Crystal  Symmetry  Case  Theory  Lowest q = 0 optical phonon frequency ν<sub>opt</sub> (minus sign if imaginary) [cm-1]
Cl1 O4 Rb1  F-43m, no. 216  at the lattice parameters of CsO<sub>4</sub>Cl  PET-OMat-S (machine-learned potential)  -60.26